First-principles data

Formula; Symmetry; System; Functional; Remark; Result
alpha-Al2O3; R-3c; C on Al's site next to La on Al's site, charge +2, spin 1/2, about C1 symmetry, nucleus: Al with 5 O at 1.79 to 1.97 Å, 2.69 Å from the atom with the most spin; DD-PBE0 on HSE06 geometries; -; "quadrupole coupling eQVzz/h of ²⁷Al 6.87 MHz; net spin on the atom (in its Voronoi cell) -0.005 electrons"
wurtzite AlN; P6_3mc, No. 186; S-for-N substitution next to an O-for-N substitution (S_N–O_N), charge +1, spin 1/2, about C1 symmetry, nucleus: Al with 2 N at 1.86 to 1.87 Å, 1 O at 1.97 Å and 1 S at 2.28 Å, with the most spin; HSE06; "this charge is never the stable one; the sign means little, as η is near 1"; "quadrupole coupling eQVzz/h of ²⁷Al -8.81 MHz; field-gradient asymmetry η 0.97"